When a surface Rh atom (bonded to 9 Rh, and to C and Ni of the adsorbate; 0.1 Å above the adsorbate-free surface's top heavy atom) beside the adsorbed product of the step Ni(CO)4 → Ni(CO)3* + CO* on bare Rh(111) slab (areal coverage of 1.01 per square nanometer) is calculated with r2SCAN ΔSCF on r2SCAN+rVV10 geometries (remark: its lab check passed, but had no case like this; the product may have lower forms), the EB(Rh 3d5/2) (EF = 0, calibrated to one experimental line) is 306.91 eV, the ΔEB(Rh 3d5/2) relative to the substrate line is -0.31 eV, the ΔBE_initial(Rh 3d5/2) vs. substrate peak is -0.46 eV and the Rh 3d5/2 XPS shift due to final-state effects, measured from the substrate's own peak is 0.15 eV.